Simulation summary

Within r2SCAN+rVV10, GaAlTeS (P3m1) (-2.4% biaxial strain in the (0001) plane) is found to have a V/N of 25 Å^3/atom.

TiV₂Mn₃ (P4/mmm) was studied in r²SCAN (remark: doubtful), where its density of states N(E) averaged over approximately E_F ± 0.4 eV equals 0.577 states/eV per atom, its degree of spin polarisation around E_F equals -25.39 % and its largest atomic spin magnetic moment equals 2.683 Bohr magnetons.

Within HSE06, YAu (P6₃/mmc) is found to have an E_form of -0.7 eV per atom.

AgYO₂ (P6₃/mmc) was studied in r²SCAN, where its V/N equals 14 Å^3/atom.

Au4AgIn (C2/m) (+0.8% uniaxial strain along [001]) was studied in HSE06, where its softest optical mode frequency at q = 0 (negative if unstable) equals 41.05 1/cm.

Within r²SCAN, BeZnGe2N4 (I-4) is found to have an electron effective mass m* of 0.26 m0.

ordered Sn₀.₅Si₀.₅O₂ (Cmmm) (-1% axial strain in the [001] direction) was studied in RS-DDH, where its calculated smallest direct gap equals 4.870 eV.

Within PBEsol, CuSiP₂ (P4̄m2) is found to have a θ_D from the mean sound velocity of 430.9 K.